PBE predicts that ordered Rb0.25Na0.75H in Pm-3m has a formation energy per atom of -0.1 eV/atom.
PBE predicts that BaCo2AsPO8 in R3 has a formation energy per atom of -1.7 eV/atom.